crystal & space group & system & method & remark & result \\
\hline
Ni20B6Sn3 & Fm-3m & +3% uniaxial strain along [111] & GGA-PBEsol & doubtful & strain energy 6.181 meV atom⁻¹; uniaxial normal stress (compression negative) 6.389 GPa \\
Cs$_{2}$SnI$_{6}$ double perovskite & - & +2% [111] uniaxial strain, lateral dimensions fixed & WC & - & strain energy 1.599 meV atom⁻¹; uniaxial normal stress (compression negative) 0.590 GPa \\
IrPtNi$_{6}$Si$_{8}$ & Pm, monoclinic & (001)-plane biaxial strain: -1.2% & GFN1-xTB (tight binding) & doubtful: it relaxed to a cell whose proportions differ from the given one's by over 8% & strain energy 1.837 meV atom⁻¹; mean biaxial stress (tension positive) -1.489 GPa \\
C & Fd-3m & -1% biaxial strain in the (001) plane & LDA & - & strain energy 4.093 meV atom⁻¹; mean biaxial stress (tension positive) -12.11 GPa \\
Cd$_{4}$SSe$_{2}$Te & P3m1, trigonal & +1% biaxial strain in (0001), no Poisson relaxation & PET-OMat-S (machine-learned potential) & - & strain energy 1.871 meV atom⁻¹; mean biaxial stress (tension positive) 0.942 GPa \\
Li$_{2}$TaNbO$_{6}$ & I4mm, tetragonal & (001)-plane biaxial strain: -0.75% & PET-OMat-S+D3(BJ) (machine-learned potential) & - & strain energy 1.101 meV atom⁻¹; mean biaxial stress (tension positive) -1.811 GPa \\
δ-WN & - & +1.6% uniaxial deformation along [1$\bar{1}$00] & SevenNet-0 (machine-learned potential) & - & strain energy 2.459 meV atom⁻¹; uniaxial normal stress (compression negative) 4.754 GPa \\
KBiHf$_{2}$O$_{6}$ & Amm2, orthorhombic & (001)-plane biaxial strain: +4.5% & PET-OMAD-S (machine-learned potential) & - & strain energy 47.61 meV atom⁻¹; mean biaxial stress (tension positive) 11.57 GPa \\